Calculated properties

crystal & space group & case & functional & remark & result \\
\hline
m-hafnium oxide & - & $\mathrm{Se_{O}}$ defect, charge +1, spin 1/2, on the O site with 3 Hf at a mean 2.08 Å, about C1 symmetry, nucleus: O with 4 Hf at 2.17 to 2.27 Å, 2.81 Å from the atom with the most spin & PBEsol on HSE06 geometries & this charge is never the stable one & ¹⁷O isotropic hyperfine coupling constant -21.5 MHz; anisotropic ¹⁷O hyperfine coupling constant b (A∥ = a + 2b) -9.80 MHz; electric quadrupole interaction constant eQV_zz/h of O-17 -0.62 MHz; Voronoi spin population of the atom 0.069 electrons \\
HfZrO4 & Pc & Mn on Hf's site, polar orthorhombic phase, Hf and Zr in alternate (001) planes, charge -2, spin 5/2, about C1 symmetry, nucleus: O with 2 Zr at 2.07 to 2.20 Å, 1 Hf at 2.15 Å and 1 Mn at 2.34 Å, 2.34 Å from the atom with the most spin & PBEsol on HSE06 geometries & - & ¹⁷O isotropic hyperfine coupling constant -5.71 MHz; anisotropic ¹⁷O hyperfine coupling constant b (A∥ = a + 2b) -1.14 MHz; electric quadrupole interaction constant eQV_zz/h of O-17 -1.49 MHz; Voronoi spin population of the atom 0.044 electrons \\
theta-alumina & - & $\mathrm{Hf_{Al}}$–$\mathrm{V_{Al}}$, charge +1, spin 3/2, on the Al site with 4 O at a mean 1.77 Å and the Al site with 4 O at a mean 1.77 Å, about Cs symmetry, nucleus: O with 3 Al at 1.77 to 1.97 Å, 3.81 Å from the atom with the most spin & r2SCAN on HSE06 geometries & the ground state is unsure; in a test radical the isotropic part was over 25% off the all-electron value & ¹⁷O isotropic hyperfine coupling constant -18.8 MHz; anisotropic ¹⁷O hyperfine coupling constant b (A∥ = a + 2b) -12.8 MHz \\
monoclinic zirconia & #14 & $\mathrm{Al_{Zr}}$–$\mathrm{La_{Zr}}$, charge -1, spin 1/2, about C1 symmetry, nucleus: O with 1 Al at 1.88 Å, 1 O at 2.12 Å, 1 Zr at 2.15 Å and 1 La at 2.50 Å, with the most spin & HSE06 & this charge is never the stable one & ¹⁷O isotropic hyperfine coupling constant -68.2 MHz; anisotropic ¹⁷O hyperfine coupling constant b (A∥ = a + 2b) -80.6 MHz; electric quadrupole interaction constant eQV_zz/h of O-17 -7.82 MHz; quadrupolar asymmetry parameter η$_{Q}$ 0.70; Voronoi spin population of the atom 0.501 electrons; site-projected net spin of s character (PAW sphere) 0.012 electrons \\
α-quartz SiO2 & P3221 & C on Si's site next to Zr on Si's site, charge -1, spin 1/2, about C1 symmetry, nucleus: O with 1 C at 1.38 Å and 1 Si at 1.63 Å, 1.38 Å from the atom with the most spin & r2SCAN on HSE06 geometries & a lower, rearranged state exists; in a test radical the isotropic part was over 25% off the all-electron value & ¹⁷O isotropic hyperfine coupling constant -24.8 MHz; anisotropic ¹⁷O hyperfine coupling constant b (A∥ = a + 2b) -17.7 MHz \\
zircon-type hafnium silicate & - & $\mathrm{La_{Hf}}$–$\mathrm{Ti_{Hf}}$, charge +1, spin 1, about C1 symmetry, nucleus: O with 1 Si at 1.65 Å and 1 Hf at 2.08 Å, 7.05 Å from the atom with the most spin & r2SCAN on HSE06 geometries & in a test radical the isotropic part was over 25% off the all-electron value & ¹⁷O isotropic hyperfine coupling constant -39.1 MHz; anisotropic ¹⁷O hyperfine coupling constant b (A∥ = a + 2b) -39.5 MHz \\
hexagonal La2O3 & P-3m1 & Zn on La's site, charge 0, spin 1/2, about Cs symmetry, nucleus: O with 5 La at 2.70 to 2.80 Å and 3 O at 2.97 to 3.11 Å, with the most spin & DD-PBE0 on HSE06 geometries & a lower, rearranged state exists & ¹⁷O isotropic hyperfine coupling constant -38.2 MHz; anisotropic ¹⁷O hyperfine coupling constant b (A∥ = a + 2b) -125 MHz; electric quadrupole interaction constant eQV_zz/h of O-17 -15.8 MHz; Voronoi spin population of the atom 0.881 electrons \\
beta-Ga2O3 & C2/m & Fe on Ga's site next to Ge on Ga's site, charge 0, spin 2, on the Ga site with 4 O at a mean 1.84 Å and the Ga site with 6 O at a mean 2.00 Å, about C1 symmetry, nucleus: O with 3 Ga at 1.84 to 2.02 Å and 1 Fe at 2.19 Å, 2.19 Å from the atom with the most spin & DD-PBE0 on HSE06 geometries & - & ¹⁷O isotropic hyperfine coupling constant -9.82 MHz; anisotropic ¹⁷O hyperfine coupling constant b (A∥ = a + 2b) -1.88 MHz; Voronoi spin population of the atom 0.034 electrons \\
MgO & Fm-3m & Ti on Mg's site next to a vacancy of O, charge 0, spin 1, about C4v symmetry, nucleus: O with 5 Mg at 2.08 to 2.10 Å and 1 Ti at 2.27 Å, 2.27 Å from the atom with the most spin & HSE06 & - & ¹⁷O isotropic hyperfine coupling constant 0.37 MHz; anisotropic ¹⁷O hyperfine coupling constant b (A∥ = a + 2b) 0.75 MHz; electric quadrupole interaction constant eQV_zz/h of O-17 -0.39 MHz; quadrupolar asymmetry parameter η$_{Q}$ 0.00; Voronoi spin population of the atom 0.032 electrons; atomic p spin population ρ$_{p}$ (PAW sphere) 0.006 electrons \\
rutile germanium dioxide & - & $\mathrm{Y_{Ge}}$ defect, charge +1, spin 1, about C2v symmetry, nucleus: O with 2 Ge at 1.82 Å and 1 Y at 2.11 Å, 2.88 Å from the atom with the most spin, mean of 2 alike & r2SCAN on HSE06 geometries & in a test radical the isotropic part was over 25% off the all-electron value & ¹⁷O isotropic hyperfine coupling constant -2.35 MHz; anisotropic ¹⁷O hyperfine coupling constant b (A∥ = a + 2b) -2.04 MHz \\
rutile titanium dioxide & - & $\mathrm{Al_{Ti}}$–$\mathrm{Mg_{Ti}}$, charge 0, spin 1/2, about C1 symmetry, nucleus: O with 1 O at 1.33 Å, 1 Al at 2.04 Å and 1 Ti at 2.23 Å, with the most spin & r2SCAN on HSE06 geometries & a lower, rearranged state exists; in a test radical the isotropic part was over 25% off the all-electron value & ¹⁷O isotropic hyperfine coupling constant -61.3 MHz; anisotropic ¹⁷O hyperfine coupling constant b (A∥ = a + 2b) -78.7 MHz \\